NiPd2Co in I4/mmm by hybrid DFT (HSE06) => density of states N(E) averaged over approximately E_F ± 0.2 eV 0.325 states/eV per atom, DOS spin polarization near E_F -30.65 %, largest on-site spin moment 2.446 μ_B
CoIrScGe in F4̄3m, cubic, under 10 GPa by SCAN+rVV10 => density of states N(E) averaged over approximately E_F ± 0.2 eV 0.271 states/eV per atom, ⟨v_F⟩ 5.406 10⁵ m/s, DOS spin polarization near E_F 82.88 %, largest on-site spin moment 1.312 μ_B
MoN in Pnma, orthorhombic, uniaxially strained by -0.8% along [001] by DFT (r2SCAN) => density of states N(E) averaged over approximately E_F ± 0.2 eV 0.368 states/eV per atom, elastic strain energy 0.890 meV atom⁻¹, uniaxial normal stress (compression negative) -3.486 GPa
Al₃Fe₂Mn in P4/mmm, tetragonal by DFT (r2SCAN) (remark: doubtful: it relaxed to a cell whose proportions differ from the given one's by over 8%) => density of states N(E) averaged over approximately E_F ± 0.2 eV 0.702 states/eV per atom, DOS spin polarization near E_F -56.64 %, elastic stiffness c11 25.03 GPa, elastic stiffness c12 222.2 GPa, elastic stiffness c13 70.50 GPa, elastic stiffness c33 170.1 GPa
NiIr5 in Cmmm, +1% biaxial strain in the (001) plane by DFT (PBEsol) => density of states N(E) averaged over approximately E_F ± 0.2 eV 1.256 states/eV per atom, elastic strain energy 4.307 meV atom⁻¹, average of the two in-plane principal stresses (tension taken as positive) 5.224 GPa
CdAg₂AuSc₄ in R3̄m, rhombohedral, +3% axial strain along [0001] at fixed cross-section by hybrid DFT (HSE06) => density of states N(E) averaged over approximately E_F ± 0.2 eV 0.558 states/eV per atom
Ni₆CoMn in Pmm2, orthorhombic, +1.5% axial strain along [001] at fixed cross-section by DFT (PBEsol) => density of states N(E) averaged over approximately E_F ± 0.2 eV 1.192 states/eV per atom, DOS spin polarization near E_F -56.21 %, largest on-site spin moment 3.072 μ_B, elastic strain energy 2.388 meV atom⁻¹, uniaxial normal stress (compression negative) 4.914 GPa
ordered Mg₀.₅Zn₀.₅Ag in P4/mmm, tetragonal by hybrid DFT (HSE06) => density of states N(E) averaged over approximately E_F ± 0.2 eV 0.248 states/eV per atom
ThCr2Si2-type Pd₂BaAs₂ in I4/mmm, tetragonal, under 4.5 GPa by OFR2 => density of states N(E) averaged over approximately E_F ± 0.2 eV 0.421 states/eV per atom
FeSi-type CrGe, uniaxially strained by +1.5% along [111] by rev-vdW-DF2 => density of states N(E) averaged over approximately E_F ± 0.2 eV 1.003 states/eV per atom, DOS spin polarization near E_F 27.94 %, largest on-site spin moment 0.826 μ_B
Zn₂Pt₅Nb in I4/mmm, tetragonal, ε_biax = -3% in the (001) plane, all other strains zero by MS-PBEl => density of states N(E) averaged over approximately E_F ± 0.2 eV 0.383 states/eV per atom
NiPtCoFe in Pmmm, orthorhombic, uniaxially strained by +1.5% along [010] by vdW-DF => density of states N(E) averaged over approximately E_F ± 0.2 eV 0.704 states/eV per atom, ⟨v_F⟩ 3.758 10⁵ m/s, DOS spin polarization near E_F -43.48 %, largest on-site spin moment 2.824 μ_B
Al₅Cu₂ in I4/mmm, tetragonal, (100) in-plane biaxial strain of -0.75% by WC => density of states N(E) averaged over approximately E_F ± 0.2 eV 0.365 states/eV per atom
BaIrO2 in Cmcm, +2% biaxial strain in the (010) plane, other dimensions held by DFT (PBEsol) => density of states N(E) averaged over approximately E_F ± 0.2 eV 0.407 states/eV per atom, average of the two in-plane principal stresses (tension taken as positive) 3.691 GPa
SnV₂ in I4/mmm, tetragonal, (001) in-plane biaxial strain of +4.5% by BLYP => density of states N(E) averaged over approximately E_F ± 0.2 eV 0.582 states/eV per atom, ⟨v_F⟩ 2.935 10⁵ m/s
LaNi2AsN in Cmcm, +4.5% shear strain between [001] and [010] by DFT (r2SCAN) => density of states N(E) averaged over approximately E_F ± 0.2 eV 0.666 states/eV per atom, elastic strain energy 6.823 meV atom⁻¹, τ 3.303 GPa
TaWIrCo5 in Amm2 by SG4 => density of states N(E) averaged over approximately E_F ± 0.2 eV 0.882 states/eV per atom
BaCdO2 in P4/mmm by DFT (LDA) => density of states N(E) averaged over approximately E_F ± 0.2 eV 0.191 states/eV per atom, ⟨v_F⟩ 2.965 10⁵ m/s, arithmetic mean of the Voigt and Reuss shear moduli 42.28 GPa, VRH-averaged elastic modulus E 111.6 GPa, elastic stiffness c11 155.1 GPa, elastic stiffness c12 92.30 GPa
HgAt in Fm-3m by LAK => density of states N(E) averaged over approximately E_F ± 0.2 eV 0.713 states/eV per atom, ⟨v_F⟩ 5.970 10⁵ m/s
rock-salt HgTe in Fm-3m, at 2 GPa by WC => density of states N(E) averaged over approximately E_F ± 0.2 eV 0.536 states/eV per atom, ⟨v_F⟩ 8.865 10⁵ m/s
Sn5C3Ge2 in P3m1 by SCAN => density of states N(E) averaged over approximately E_F ± 0.2 eV 0.161 states/eV per atom
Ta₂PdTe₅Se in Cm, monoclinic by DFT (r2SCAN) => density of states N(E) averaged over approximately E_F ± 0.2 eV 0.204 states/eV per atom
Co₄Pd₄Fe in C2/m, monoclinic by DFT (PBEsol) => density of states N(E) averaged over approximately E_F ± 0.2 eV 0.873 states/eV per atom, DOS spin polarization near E_F -69.73 %, largest on-site spin moment 3.059 μ_B
ScPdLiAl in F-43m, on the lattice of ScNiLiAl by BLYP => density of states N(E) averaged over approximately E_F ± 0.2 eV 0.880 states/eV per atom, ⟨v_F⟩ 2.747 10⁵ m/s